First-principles data

With PBEsol, we obtain for AlGaNAs (space group R3m, rhombohedral) (+2.4% shear strain between [0001] and [11-20]) a λ_ep of 0.382 and an electron mean free path at 300 K of 7.167 nm.